First-principles data

With r2SCAN+rVV10, we obtain for the reaction MoCl5 → MoCl4* + Cl* at a full inhibitor layer of bis(dimethylamino)dimethylsilane (bound by SiMe2(NMe2)2 + H* → SiC4H12N* + C2H7N; 2.0 per nm²) on amorphous MoO₃ with 4.1 OH/nm² (model of the native oxide on Mo) (supercell area of 1.46 nm²) (remark: an unconfirmed saddle; one patch of a glass that a learned potential made) a Bader partial charge on the reacting O atom in the transition-state structure of -0.97 e and a Bader partial charge on the reacting Cl atom in the transition-state structure of -0.60 e.